{"compound": "MnI4", "space_group": "P-1", "system": "V substituting for Mn, 1 in 6", "method": "BEEF-vdW", "net spin moment of the cell [μB]": 16, "largest spin moment on one atom [μB]": 3.245}
{"compound": "monoclinic CaAl2O4 (monocalcium aluminate)", "space_group": "P21/m, monoclinic", "system": "Pt substitutional on Al (Pt_Al) (site 2 of 2), 6.25% Pt", "method": "EV93", "net spin moment of the cell [μB]": 0.999, "largest spin moment on one atom [μB]": 0.586}
{"compound": "antifluorite magnesium germanide", "space_group": "Fm-3m, cubic", "system": "Mo substitutional on Mg (Mo_Mg), 1 in 32", "method": "vdW-DF", "net spin moment of the cell [μB]": 0.000, "largest spin moment on one atom [μB]": 0.000}
{"compound": "PtV2Te6", "system": "Sb substitutional on Te (Sb_Te) (next to 1 Pt and 2 V) in a sheet, 1 in 18", "method": "TM", "remark": "doubtful", "net spin moment of the cell [μB]": 8.489}